First-principles data

r2SCAN+rVV10 run on antipolar o-Hf₀.₅Zr₀.₅O₂ (Pbca) with Ge substituted at 6.25% of the cation sites, coherent with the (001) plane of the polar phase at -1% biaxial strain, in its own most stable orientation, one SQS supercell (Hf₁₅Zr₁₅Ge₂O₆₄) finished: mean Bader charge of Ge = 2.50 e, mean Bader charge of Hf = 2.73 e, mean Bader charge of Zr = 2.69 e, mean Bader charge of O = -1.35 e
r2SCAN+rVV10 run on antipolar o-ZrO₂ (Pbca) with Ge substituted at 6.25% of the cation sites, coherent with the (001) plane of the polar phase at +1% biaxial strain, in its own most stable orientation, one SQS supercell (Zr₃₀Ge₂O₆₄) finished: mean Bader charge of Ge = 2.48 e, mean Bader charge of Zr = 2.69 e, mean Bader charge of O = -1.34 e